First-principles data

mBJ predicts that Fe2TiSi (Fm-3m) has a calculated Eg^dir − Eg (mBJ) of 0.05 eV.
mBJ gives monoclinic CuK3Sb2 (P21) a calculated Eg^dir − Eg (mBJ) of 0.00 eV.
mBJ predicts that rhombohedral Bi3Mg6As (R-3) has a calculated Eg^dir − Eg (mBJ) of 0.00 eV.